Computed values

PET-OMAD-S (machine-learned potential) gives Ba2Zn2Pb in C2/c a formation energy of -0.3 eV/atom. DFT-PBEsol gives ZnSn2Se3 in I4/mmm a formation energy of -0.4 eV/atom.